First-principles data

DFT-r2SCAN predicts that the Cu-B pair (Cu on Ru's site and interstitial B) in Ru (P63/mmc) (96-site supercell, 1.94 Å apart, sharing 2 host neighbours, B beside 5 Ru) has a change in relaxation volume upon pair formation of -0.6 Å3, a maximum host-atom displacement of 0.12 angstrom, a q_Bader(Cu) of 0.11 e, a shortest copper-ruthenium distance of 2.52 angstrom, an offset Δr(Cu) from the lattice site of 0.19 angstrom and a q_Bader(B) of -0.06 e.